First-principles data

compound & symmetry & method & remark & net spin moment [Bohr magnetons per atom] \\
\hline
Bi2Fe2O5 & P-1, #2 & r2SCAN+U+rVV10 & - & 0.00 \\
Nd2TiVO6 & I4/m, #87 & r²SCAN & 4f moments left out & 0.00 \\
Mn3ZrN3 & P63/mmc & r²SCAN & - & 0.62 \\
NiFe3O5F & C2, #5 & r2SCAN+U & - & 0.00 \\
LaCr3As3 & P21/m & HSE06+D3 & - & 0.00 \\
Ba5C2F2 & P21/m, #11 & r²SCAN & the magnetic order is undecided & 0.07 \\
HfOs & Pm-3m, #221 & r²SCAN & - & 0.00 \\
TcAs4 & Cc, #9 & HSE06 & - & 0.00 \\